Computed values

Calculations on intermetallic ScAuPb$_5$ (space group P4/mmm, No. 123) with r²SCAN+SOC yield a mean density of states in a window of roughly ±0.2 eV centred on E$_F$ of 0.669 states/eV per atom.
Calculations on AsGeLa$_4$Te$_2$ (space group P2/m, No. 10) with LDA yield a mean density of states in a window of roughly ±0.2 eV centred on E$_F$ of 0.324 states/eV per atom.
Calculations on SnReMoS$_6$ (tin rhenium molybdenum sulfide) (space group P3m1, No. 156) with r²SCAN+rVV10 yield a mean density of states in a window of roughly ±0.2 eV centred on E$_F$ of 0.389 states/eV per atom, a spin polarization around the Fermi energy of 51.01 % and a maximum local spin moment of 0.780 Bohr magnetons.
With GGA-PBEsol, we obtain for MgSc3C (space group Cmmm) (on the lattice of MgSc3O) (remark: doubtful: the average over energy may be far from the value at the Fermi level itself, and can even change the other way) a mean density of states in a window of roughly ±0.2 eV centred on E$_F$ of 1.200 states/eV per atom.
Calculations on La2NiO4 (space group I4/mmm) (+3.6% shear strain between [100] and [001]) with BEEF-vdW (remark: not the ground state) yield a mean density of states in a window of roughly ±0.2 eV centred on E$_F$ of 0.288 states/eV per atom, a spin polarization around the Fermi energy of -59.32 %, a maximum local spin moment of 1.018 Bohr magnetons and a strain energy per atom of 3.240 meV/atom. When unstrained La2NiO4 (phase not stated) is measured, the ordered moment is 1.68 μB (for Ni, neutron diffraction).
Calculations on NiPtGe$_2$ (nickel platinum germanide) (space group P2$_1$/m, No. 11) (same cell size and shape as CoNiGe$_2$) with r²SCAN yield a mean density of states in a window of roughly ±0.2 eV centred on E$_F$ of 0.191 states/eV per atom.
With r²SCAN, we obtain for CGaTa$_2$ MAX phase (space group P6$_3$/mmc, No. 194) (under 16 GPa pressure) a mean density of states in a window of roughly ±0.2 eV centred on E$_F$ of 0.314 states/eV per atom.
Calculations on MoVS3Se (space group Pm) (on the lattice of HfVS3Se) with r²SCAN yield a mean density of states in a window of roughly ±0.2 eV centred on E$_F$ of 0.598 states/eV per atom.